First-principles data

Task: estimate the r2SCAN result for CsCl-type AlRh.
Answer: average partial charge on rhodium by Bader partitioning -2.09 e and average partial charge on aluminum by Bader partitioning 2.09 e

Task: estimate the r2SCAN result for ULa2Na3S6 (#12).
Answer: average Bader volume per Na atom 9.8 Å³, average Bader volume per La atom 21.1 Å³, average Bader volume per U atom 21.6 Å³ and average Bader volume per S atom 34.7 Å³

Task: estimate the r2SCAN result for La4Ag3Au (Pmm2).
Answer: real part of the dielectric function at 633 nm -9.1 and imaginary part of the dielectric constant at a wavelength of 633 nm 10

Q: What does r²SCAN shifted to the HSE06 gap give for NpCe4S10 (#87)?
A: The calculated absorption onset relative to the band gap is 0.09 eV, the energy at which direct absorption first reaches 10 per micrometre is 1.97 eV, the α at 589 nm (direct transitions only) is 30 per μm and the ideal PCE at 0.5 μm absorber thickness (direct transitions only) is 25.4 %.

Q: What does r²SCAN+U give for CoAcSrO4 (#40)?
A: The density of states at the Fermi level is 0.11 per eV per atom.

Task: estimate the r2SCAN result for Zr2HfY3N6 (#12).
Answer: electric field gradient Vzz at Hf 1.91 ×10²¹ V/m², (Vxx − Vyy)/Vzz at the Hf site 0.07, absolute value of the nuclear quadrupole coupling constant of hafnium 156 MHz, highest Hf NQR frequency 33.4 MHz, electric field gradient Vzz at Zr 1.23 ×10²¹ V/m² and (Vxx − Vyy)/Vzz at the Zr site 0.01

Task: estimate the r²SCAN+rVV10 result for NaTlCa2Cl8 (P2/m).
Answer: electron m* at 18° relative to the c axis 1.1 m_0, electron effective mass at 18° from the normal to the bc plane 1.7 m_0 and me*[010] 1.8 m_0

Q: What does r²SCAN+rVV10 give for C18H20CdN6O8 (#2)?
A: The m*_DOS (electrons) is 8.8 m_0, the effective density of states for electrons at T = 300 K is 6.6e+20 per cm³, the energy difference between the first and second conduction bands is 0.28 eV, the valence-band hole effective mass is 6.3 m_0, the valence-band density-of-states effective mass is 7.7 m_0 and the VB effective density of states at 300 K is 5.4e+20 per cm³.

Q: What does r2SCAN give for ordered AgSe0.5S1.5 (#9)?
A: The ΔHf is -0.01 eV per atom.

Task: estimate the r2SCAN result for Ti3Ge (#63).
Answer: ωp 1.79 eV, Fermi velocity vF (rms) 2.11 ×10⁵ m/s, resistivity–mean free path product (ρλ) 34.9 ×10⁻¹⁶ Ω m², lowest plasma frequency ωp 1.65 eV, plasma frequency along the direction where it is highest 1.87 eV and product of bulk resistivity and mean free path (ρ0λ) along the optimal axis 31.5 ×10⁻¹⁶ Ω m²

Task: estimate the r2SCAN result for Ti4CNS2 (#164).
Answer: intensity reflection coefficient at 450 nm 37 %, intensity reflection coefficient at 550 nm 52 %, intensity reflection coefficient at 633 nm 52 % and intensity reflection coefficient at 650 nm 52 %

Task: estimate the r2SCAN result for ZnCePN (#166).
Answer: calculated energy band gap 0.61 eV

Task: estimate the r²SCAN shifted to the HSE06 gap result for Th2(CN2)N2 (I4/mmm).
Answer: calculated absorption onset relative to the band gap 0.72 eV, energy at which direct absorption first reaches 10 per micrometre 4.56 eV, α at 589 nm (direct transitions only) 0.00 per μm and ideal PCE at 0.5 μm absorber thickness (direct transitions only) 6.0 %

Task: estimate the r2SCAN result for the 119Sn Mössbauer spectrum of SrAu2Sn (Pnma).
Answer: Sn IS vs. CaSnO3 or SnO2 1.90 mm/s, quadrupolar splitting for Sn -0.62 mm/s, electric field gradient Vzz at Sn 7.04 ×10²¹ V/m² and (Vxx − Vyy)/Vzz at the Sn site 0.66

Q: What does r2SCAN give for Y2MgRh5Ge2 (P4/mbm)?
A: The unscreened Drude ħω_p is 3.44 eV, the minimum Drude plasma frequency over polarization directions is 2.04 eV, the lowest plasmon energy ħω_pl is 12.97 eV, the quasi-static Q_LSPR (−ε1/ε2) at 633 nm is 0.18, the solar absorptance of an opaque sample is 43 % and the light transmittance τv of a 10 nm layer is 32 %.

Task: estimate the r2SCAN result for Pt3TiLa2Ge4 (#115).
Answer: intensity reflection coefficient at 450 nm 44 %, intensity reflection coefficient at 550 nm 51 %, intensity reflection coefficient at 633 nm 54 % and intensity reflection coefficient at 650 nm 55 %

Q: What does r²SCAN+rVV10 give for PuKRb2Cl6 (#14)?
A: The shortest Pu–Cl bond length is 2.71 angstrom, the shortest K–Cl bond length is 3.01 angstrom and the shortest Rb–Cl bond length is 3.24 angstrom.

Task: estimate the r2SCAN result for Al2Mn (#63).
Answer: electric field gradient Vzz at Mn -3.32 ×10²¹ V/m², (Vxx − Vyy)/Vzz at the Mn site 0.35, absolute value of the nuclear quadrupole coupling constant of manganese 26.5 MHz and highest Mn NQR frequency 7.77 MHz

Q: What does r2SCAN give for RhPdGa (I4mm)?
A: The average partial charge on rhodium by Bader partitioning is -0.38 e, the average partial charge on palladium by Bader partitioning is -0.32 e and the average partial charge on gallium by Bader partitioning is 0.70 e.

Q: What does r2SCAN give for Mg3CaGeN4 (#8)?
A: The mean atomic volume is 12.8 Å^3/atom.

Task: estimate the r2SCAN result for Ag2Cu4La3 (#12).
Answer: interband part of Im ε(ω) at a photon energy of 0.5 eV 50, interband part of Im ε(ω) at a photon energy of 0.75 eV 47, interband part of Im ε(ω) at a photon energy of 1 eV 55, interband part of Im ε(ω) at a photon energy of 1.25 eV 40, interband part of Im ε(ω) at a photon energy of 1.5 eV 18 and interband part of Im ε(ω) at a photon energy of 2 eV 6.6

Q: What does r²SCAN+rVV10 give for Rb3PaSe8 (I-42m)?
A: The energy separation ΔE to the next valence band is 0.32 eV.

Task: estimate the r2SCAN result for La5Pt2As (I4/mcm).
Answer: average Bader volume per La atom 25.1 Å³, average Bader volume per Pt atom 32.1 Å³ and average Bader volume per As atom 35.6 Å³

Q: What does r2SCAN give for FeYSi3 (#107)?
A: The shortest Fe–Si bond length is 2.19 angstrom and the shortest Y–Si bond length is 2.93 angstrom.

Task: estimate the r2SCAN result for Sc2Ni3IrSi4 (P-4m2).
Answer: per-atom electron population of the occupied Si(3p) states 3.1 and occupied Si 3p band centre relative to EF -4.26 eV

Task: estimate the r2SCAN result for Zr12AlSn3 (P4/mmm).
Answer: electric field gradient Vzz at Al -0.36 ×10²¹ V/m², (Vxx − Vyy)/Vzz at the Al site 0.00, absolute value of the nuclear quadrupole coupling constant of aluminum 1.28 MHz and highest Al NQR frequency 0.384 MHz

Q: What does r2SCAN give for Zn3Au9Ba (#12)?
A: The electric field gradient Vzz at Ba is 0.73 ×10²¹ V/m², the (Vxx − Vyy)/Vzz at the Ba site is 0.76, the absolute value of the nuclear quadrupole coupling constant of barium is 4.19 MHz and the highest Ba NQR frequency is 2.29 MHz.

Q: What does r²SCAN+rVV10 give for Bi3Se2S2 (#12)?
A: The second-order elastic constant C46 is -0.4 GPa.

Task: estimate the r2SCAN result for AlTi2HfC (#123).
Answer: average Bader volume per Hf atom 15.7 Å³, average Bader volume per Ti atom 11.6 Å³, average Bader volume per Al atom 24.8 Å³ and average Bader volume per C atom 14.1 Å³

Task: estimate the r2SCAN result for Np2Tc3Si4 (P21/c).
Answer: shear modulus μ 81.5 GPa, Young's modulus of elasticity 207 GPa, Poisson's ratio 0.27, density 9.65 g/cm3, bulk modulus B 147 GPa and elastic anisotropy (universal index) 0.21

Q: What does r2SCAN give for Na4Zr2TiO16C4 (#15)?
A: The energy separation ΔE to the next valence band is 0.00 eV.

Task: estimate the r2SCAN result for AmSrO4 (#57).
Answer: m*_DOS (electrons) 3.1 m_0, effective density of states for electrons at T = 300 K 1.3e+20 per cm³, ΔE to next CB (same spin) 0.00 eV, exchange splitting between the conduction band minima of the two spin channels 1.41 eV, valence-band hole effective mass 3.8 m_0 and valence-band density-of-states effective mass 2.5 m_0